formula, symmetry, system, method, remark, CQ(⁶⁷Zn) [MHz], site spin magnetisation (Voronoi-cell integration) [electrons]
wurtzite zinc oxide, #186, "oxygen monovacancy (VO), charge +1, spin 1/2, about C3v symmetry, nucleus: Zn with 3 O at 1.93 to 1.94 Å, with the most spin, mean of 3 alike", r2SCAN on HSE06 geometries, this charge is never the stable one, 43.6, 0.148